crystal & space group & theory & static dielectric constant & experimental value \\
\hline
MgWO4 & P2/c & r2SCAN meta-GGA & 10.5 & static permittivity 18 (298 K, eps22 component, 5-500 kHz) \\